DFT results

Compound & Space group & System & lab value & Method & Remark & Result \\
\hline
Cd2MgO4Zn & #74 & - & - & HSE & - & calculated band gap 1.94 eV \\
Ba2HfO6Ti & #225 & - & BaHf0.5Ti0.5O3 (alloy, amorphous): optical gap = 4.6 eV (film, direct allowed transition fit, spectroscopic ellipsometry) & HSE & - & calculated least direct gap 3.99 eV; calculated band gap with spin-orbit coupling 3.96 eV \\
In5LiRh4(110) surface & #65 & - & - & r²SCAN+rVV10 & - & surface energy 1.28 J/m2 \\
Mn3NaO12Ta2Ti2 & #2 & - & - & r²SCAN & the magnetic order is undecided & magnetic moment 0.20 μB/atom \\
Ac2Co & Pnma & - & - & r²SCAN & - & density 9.02 g/cm³; energy above competing phases 182 meV/atom; cohesive energy 3.75 eV/atom; states at Fermi level 0.89 per eV per atom \\
CsO6Ti3 & #12 & - & - & r²SCAN & - & energy above competing phases -15 meV/atom; states at Fermi level 0.36 per eV per atom \\
BeNNa & #142 & - & - & r²SCAN & - & bulk modulus 81 GPa \\
As2Au2CaRb & #164 & element: H & - & r²SCAN & - & mean binding energy of H in the voids -0.09 eV; swelling on filling with H -0.8 %; H atoms taken up per formula unit 1 \\